Computed values

Calculations on TiSi2C3 (space group P3m1) (-3% uniaxial strain along [0001], other dimensions held) with GW (G0W0@r2SCAN) yield a theoretical band gap of 1.84 eV.

With PBEsol, we obtain for BaSnTe (space group P-6m2, No. 187) a lowest optical phonon at the zone centre (negative if imaginary) of 26.00 cm⁻¹.

With B3PW91, we obtain for La₄O₄TeS (space group Cmmm, No. 65) a theoretical band gap of 3.70 eV.

Calculations on Pt₂Co₃ (space group R-3m, No. 166) (keeping the Pt₂Cu₃ lattice) with MACE-MPA-0 (machine-learned potential) yield a lowest optical phonon at the zone centre (negative if imaginary) of 51.62 cm⁻¹.

With r2SCAN, we obtain for Mg3ZnSi2O8 (space group R-3m) an energy of formation of -2.81 eV/atom.

Calculations on HfAg₅ (space group P4/mmm, No. 123) (biaxial ε_∥ = +1%, (001) plane) with PBEsol yield a lowest optical phonon at the zone centre (negative if imaginary) of 59.69 cm⁻¹.

Calculations on Mg₂CdZnSe₄ (space group Amm2, No. 38) with PBEsol yield a static permittivity of 8.9.

Calculations on Ga₃B₂P₃Sb₂ (space group R3m, No. 160) (biaxial ε_∥ = -0.5%, (0001) plane) with PBEsol yield a lowest optical phonon at the zone centre (negative if imaginary) of 34.71 cm⁻¹.